DFT results

r2SCAN + SOC run on SnSb2Te4 [R-3m, No. 166], holes (remark: The undoped crystal's own electrons and holes change the coefficient by 10 μV/K or more up to 10¹⁸ per cm³ at 300 K, up to 10¹⁹ at 600 K and up to 10²⁰ at 900 K, and the second set's often at heavier doping and lower temperature too. Those values hang on the gap, and on giving electrons and holes the same relaxation time. r2SCAN usually makes a gap too narrow. HSE06 gives these bands a gap of 0.12 eV) finished: thermopower at 600 K for a doping level of 1e+18 cm⁻³ = 128 uV/K, thermopower at 600 K for a doping level of 1e+19 cm⁻³ = 251 uV/K, thermopower at 600 K for a doping level of 1e+20 cm⁻³ = 197 uV/K, thermopower at 600 K for a doping level of 1e+21 cm⁻³ = 63 uV/K
HSE06 + SOC run on Sr3As4 [Fdd2, No. 43], electrons in the conduction band finished: thermopower at 600 K for a doping level of 1e+18 cm⁻³ = -592 uV/K, thermopower at 600 K for a doping level of 1e+19 cm⁻³ = -398 uV/K, thermopower at 600 K for a doping level of 1e+20 cm⁻³ = -223 uV/K, thermopower at 600 K for a doping level of 1e+21 cm⁻³ = -76 uV/K
r2SCAN + SOC run on Ag2Al2Se3S [C2, No. 5], electrons in the conduction band finished: thermopower at 600 K for a doping level of 1e+18 cm⁻³ = -371 uV/K, thermopower at 600 K for a doping level of 1e+19 cm⁻³ = -184 uV/K, thermopower at 600 K for a doping level of 1e+20 cm⁻³ = -58 uV/K
r2SCAN + SOC run on 2H beta-GaSe, electrons in the conduction band finished: thermopower at 600 K for a doping level of 1e+18 cm⁻³ = -620 uV/K, thermopower at 600 K for a doping level of 1e+19 cm⁻³ = -423 uV/K, thermopower at 600 K for a doping level of 1e+20 cm⁻³ = -240 uV/K, thermopower at 600 K for a doping level of 1e+21 cm⁻³ = -92 uV/K
r2SCAN + SOC run on BaSn(PO4)2 [C2/m, No. 12], holes finished: thermopower at 600 K for a doping level of 1e+18 cm⁻³ = 761 uV/K, thermopower at 600 K for a doping level of 1e+19 cm⁻³ = 563 uV/K, thermopower at 600 K for a doping level of 1e+20 cm⁻³ = 365 uV/K, thermopower at 600 K for a doping level of 1e+21 cm⁻³ = 174 uV/K
r2SCAN + SOC run on LiGaRh4O8 [F-43m, No. 216], holes (remark: The undoped crystal's own electrons and holes change the coefficient by 10 μV/K or more up to 10¹⁹ per cm³ at 900 K, and the second set's often at heavier doping and lower temperature too. Those values, of which some even have their sign reversed, hang on the gap, and on giving electrons and holes the same relaxation time. r2SCAN usually makes a gap too narrow. HSE06 gives these bands a gap of 2.67 eV; The holes are so heavy that they may hop rather than move in bands, which the calculation assumes) finished: thermopower at 600 K for a doping level of 1e+18 cm⁻³ = 862 uV/K, thermopower at 600 K for a doping level of 1e+19 cm⁻³ = 664 uV/K, thermopower at 600 K for a doping level of 1e+20 cm⁻³ = 466 uV/K, thermopower at 600 K for a doping level of 1e+21 cm⁻³ = 270 uV/K
HSE06 + SOC run on C12H21N2NaS [P-1, No. 2], electrons in the conduction band (remark: The electrons are so heavy that they may hop rather than move in bands, which the calculation assumes) finished: thermopower at 600 K for a doping level of 1e+18 cm⁻³ = -742 uV/K, thermopower at 600 K for a doping level of 1e+19 cm⁻³ = -544 uV/K, thermopower at 600 K for a doping level of 1e+20 cm⁻³ = -345 uV/K, thermopower at 600 K for a doping level of 1e+21 cm⁻³ = -144 uV/K
HSE06 + SOC run on Ge4TeSe3 [R3m], electrons finished: thermopower at 600 K for a doping level of 1e+18 cm⁻³ = -79 uV/K, thermopower at 600 K for a doping level of 1e+19 cm⁻³ = -228 uV/K, thermopower at 600 K for a doping level of 1e+20 cm⁻³ = -126 uV/K
HSE06 + SOC run on ScSiTe3 [P-31m, No. 162], electrons in the conduction band finished: thermopower at 600 K for a doping level of 1e+18 cm⁻³ = -628 uV/K, thermopower at 600 K for a doping level of 1e+19 cm⁻³ = -431 uV/K, thermopower at 600 K for a doping level of 1e+20 cm⁻³ = -239 uV/K, thermopower at 600 K for a doping level of 1e+21 cm⁻³ = -81 uV/K
HSE06 + SOC run on LaBiO3 [R-3, No. 148], holes finished: thermopower at 600 K for a doping level of 1e+18 cm⁻³ = 762 uV/K, thermopower at 600 K for a doping level of 1e+19 cm⁻³ = 563 uV/K, thermopower at 600 K for a doping level of 1e+20 cm⁻³ = 366 uV/K, thermopower at 600 K for a doping level of 1e+21 cm⁻³ = 176 uV/K
HSE06 + SOC run on BaAg2GeS4 [I-42m, No. 121], holes finished: thermopower at 600 K for a doping level of 1e+18 cm⁻³ = 511 uV/K, thermopower at 600 K for a doping level of 1e+19 cm⁻³ = 315 uV/K, thermopower at 600 K for a doping level of 1e+20 cm⁻³ = 140 uV/K, thermopower at 600 K for a doping level of 1e+21 cm⁻³ = 69 uV/K
r2SCAN + SOC run on NaPO3NH3 [P6_3, No. 173], holes (remark: The holes are so heavy that they may hop rather than move in bands, which the calculation assumes) finished: thermopower at 600 K for a doping level of 1e+18 cm⁻³ = 835 uV/K, thermopower at 600 K for a doping level of 1e+19 cm⁻³ = 637 uV/K, thermopower at 600 K for a doping level of 1e+20 cm⁻³ = 438 uV/K, thermopower at 600 K for a doping level of 1e+21 cm⁻³ = 238 uV/K
HSE06 + SOC run on FeSi-type RuSi [P213], electrons finished: thermopower at 600 K for a doping level of 1e+18 cm⁻³ = -154 uV/K, thermopower at 600 K for a doping level of 1e+19 cm⁻³ = -578 uV/K, thermopower at 600 K for a doping level of 1e+20 cm⁻³ = -436 uV/K, thermopower at 600 K for a doping level of 1e+21 cm⁻³ = -237 uV/K
r2SCAN + SOC run on CuAu-I In0.5Al0.5As, electrons in the conduction band finished: thermopower at 600 K for a doping level of 1e+18 cm⁻³ = -295 uV/K, thermopower at 600 K for a doping level of 1e+19 cm⁻³ = -131 uV/K, thermopower at 600 K for a doping level of 1e+20 cm⁻³ = -96 uV/K
r2SCAN + SOC run on YPO4·2H2O [C2/c, No. 15], electrons in the conduction band finished: thermopower at 600 K for a doping level of 1e+18 cm⁻³ = -518 uV/K, thermopower at 600 K for a doping level of 1e+19 cm⁻³ = -322 uV/K, thermopower at 600 K for a doping level of 1e+20 cm⁻³ = -147 uV/K, thermopower at 600 K for a doping level of 1e+21 cm⁻³ = -60 uV/K
r2SCAN + SOC run on LaCoAl4 [Pmma, No. 51], electrons in the conduction band (remark: The undoped crystal's own electrons and holes change the coefficient by 10 μV/K or more up to 10²¹ per cm³ at 300 K, up to 10²¹ at 600 K and up to 10²¹ at 900 K, and the second set's often at heavier doping and lower temperature too. Those values hang on the overlap, and on giving electrons and holes the same relaxation time. HSE06 gives these bands no gap) finished: thermopower at 600 K for a doping level of 1e+18 cm⁻³ = -9 uV/K, thermopower at 600 K for a doping level of 1e+19 cm⁻³ = -10 uV/K, thermopower at 600 K for a doping level of 1e+20 cm⁻³ = -13 uV/K, thermopower at 600 K for a doping level of 1e+21 cm⁻³ = -38 uV/K
HSE06 + SOC run on Cu2SiTe2Se [Cmc2_1, No. 36], holes finished: thermopower at 600 K for a doping level of 1e+18 cm⁻³ = 647 uV/K, thermopower at 600 K for a doping level of 1e+19 cm⁻³ = 450 uV/K, thermopower at 600 K for a doping level of 1e+20 cm⁻³ = 258 uV/K, thermopower at 600 K for a doping level of 1e+21 cm⁻³ = 90 uV/K
HSE06 + SOC run on K3Si(NO3)F6 [P6_3/mmc, No. 194], electrons in the conduction band (remark: The electrons are so heavy that they may hop rather than move in bands, which the calculation assumes) finished: thermopower at 600 K for a doping level of 1e+18 cm⁻³ = -734 uV/K, thermopower at 600 K for a doping level of 1e+19 cm⁻³ = -535 uV/K, thermopower at 600 K for a doping level of 1e+20 cm⁻³ = -337 uV/K, thermopower at 600 K for a doping level of 1e+21 cm⁻³ = -139 uV/K
r2SCAN + SOC run on BaLaAuS3 [Cmcm], electrons finished: thermopower at 600 K for a doping level of 1e+18 cm⁻³ = -631 uV/K, thermopower at 600 K for a doping level of 1e+19 cm⁻³ = -433 uV/K, thermopower at 600 K for a doping level of 1e+20 cm⁻³ = -242 uV/K, thermopower at 600 K for a doping level of 1e+21 cm⁻³ = -86 uV/K
HSE06 + SOC run on Na(C2H5O2N)(NO3) [Cc, No. 9], holes finished: thermopower at 600 K for a doping level of 1e+18 cm⁻³ = 734 uV/K, thermopower at 600 K for a doping level of 1e+19 cm⁻³ = 535 uV/K, thermopower at 600 K for a doping level of 1e+20 cm⁻³ = 336 uV/K, thermopower at 600 K for a doping level of 1e+21 cm⁻³ = 136 uV/K
HSE06 + SOC run on Nb2O3 [C2/c, No. 15], holes finished: thermopower at 600 K for a doping level of 1e+18 cm⁻³ = -2 uV/K, thermopower at 600 K for a doping level of 1e+19 cm⁻³ = -2 uV/K, thermopower at 600 K for a doping level of 1e+20 cm⁻³ = -2 uV/K, thermopower at 600 K for a doping level of 1e+21 cm⁻³ = 0 uV/K
r2SCAN + SOC run on BaSrZnP2 [Cmc21], holes (remark: The undoped crystal's own electrons and holes change the coefficient by 10 μV/K or more up to 10¹⁸ per cm³ at 900 K, and the second set's often at heavier doping and lower temperature too. Those values hang on the gap, and on giving electrons and holes the same relaxation time. r2SCAN usually makes a gap too narrow. HSE06 gives these bands a gap of 1.28 eV) finished: thermopower at 600 K for a doping level of 1e+18 cm⁻³ = 555 uV/K, thermopower at 600 K for a doping level of 1e+19 cm⁻³ = 361 uV/K, thermopower at 600 K for a doping level of 1e+20 cm⁻³ = 196 uV/K, thermopower at 600 K for a doping level of 1e+21 cm⁻³ = 85 uV/K
r2SCAN + SOC run on C6H6AgClN4O4 [P-1, No. 2], holes finished: thermopower at 600 K for a doping level of 1e+18 cm⁻³ = 760 uV/K, thermopower at 600 K for a doping level of 1e+19 cm⁻³ = 562 uV/K, thermopower at 600 K for a doping level of 1e+20 cm⁻³ = 363 uV/K, thermopower at 600 K for a doping level of 1e+21 cm⁻³ = 162 uV/K
HSE06 + SOC run on YZnPO [R-3m, No. 166], electrons in the conduction band finished: thermopower at 600 K for a doping level of 1e+18 cm⁻³ = -686 uV/K, thermopower at 600 K for a doping level of 1e+19 cm⁻³ = -488 uV/K, thermopower at 600 K for a doping level of 1e+20 cm⁻³ = -295 uV/K, thermopower at 600 K for a doping level of 1e+21 cm⁻³ = -119 uV/K
r2SCAN + SOC run on La4N2Se3 [C2/c, No. 15], electrons in the conduction band finished: thermopower at 600 K for a doping level of 1e+18 cm⁻³ = -640 uV/K, thermopower at 600 K for a doping level of 1e+19 cm⁻³ = -441 uV/K, thermopower at 600 K for a doping level of 1e+20 cm⁻³ = -244 uV/K, thermopower at 600 K for a doping level of 1e+21 cm⁻³ = -60 uV/K
HSE06 + SOC run on Mg2CdO3 [Cc, No. 9], electrons in the conduction band finished: thermopower at 600 K for a doping level of 1e+18 cm⁻³ = -442 uV/K, thermopower at 600 K for a doping level of 1e+19 cm⁻³ = -249 uV/K, thermopower at 600 K for a doping level of 1e+20 cm⁻³ = -91 uV/K
HSE06 + SOC run on Cd3BeO4 [Pmn2_1, No. 31], holes finished: thermopower at 600 K for a doping level of 1e+18 cm⁻³ = 726 uV/K, thermopower at 600 K for a doping level of 1e+19 cm⁻³ = 529 uV/K, thermopower at 600 K for a doping level of 1e+20 cm⁻³ = 338 uV/K, thermopower at 600 K for a doping level of 1e+21 cm⁻³ = 181 uV/K
r2SCAN + SOC run on TlPO4 [Cmcm], electrons finished: thermopower at 600 K for a doping level of 1e+18 cm⁻³ = -444 uV/K, thermopower at 600 K for a doping level of 1e+19 cm⁻³ = -251 uV/K, thermopower at 600 K for a doping level of 1e+20 cm⁻³ = -92 uV/K
HSE06 + SOC run on MgAs4 [P41212], holes finished: thermopower at 600 K for a doping level of 1e+18 cm⁻³ = 702 uV/K, thermopower at 600 K for a doping level of 1e+19 cm⁻³ = 504 uV/K, thermopower at 600 K for a doping level of 1e+20 cm⁻³ = 310 uV/K, thermopower at 600 K for a doping level of 1e+21 cm⁻³ = 126 uV/K
HSE06 + SOC run on TlHP2O7 [P21/c], holes (remark: The holes are so heavy that they may hop rather than move in bands, which the calculation assumes) finished: thermopower at 600 K for a doping level of 1e+18 cm⁻³ = 786 uV/K, thermopower at 600 K for a doping level of 1e+19 cm⁻³ = 587 uV/K, thermopower at 600 K for a doping level of 1e+20 cm⁻³ = 388 uV/K, thermopower at 600 K for a doping level of 1e+21 cm⁻³ = 187 uV/K
r2SCAN + SOC run on OsAl2 [I4/mmm], electrons (remark: The undoped crystal's own electrons and holes change the coefficient by 10 μV/K or more up to 10¹⁹ per cm³ at 600 K and up to 10²⁰ at 900 K, and the second set's often at heavier doping and lower temperature too. Those values, of which some even have their sign reversed, hang on the gap, and on giving electrons and holes the same relaxation time. HSE06 gives these bands a gap of 1.05 eV) finished: thermopower at 600 K for a doping level of 1e+18 cm⁻³ = -183 uV/K, thermopower at 600 K for a doping level of 1e+19 cm⁻³ = -471 uV/K, thermopower at 600 K for a doping level of 1e+20 cm⁻³ = -292 uV/K, thermopower at 600 K for a doping level of 1e+21 cm⁻³ = -138 uV/K
r2SCAN + SOC run on Ag2Zn2TeO6 [C2/m], electrons finished: thermopower at 600 K for a doping level of 1e+18 cm⁻³ = -483 uV/K, thermopower at 600 K for a doping level of 1e+19 cm⁻³ = -288 uV/K, thermopower at 600 K for a doping level of 1e+20 cm⁻³ = -116 uV/K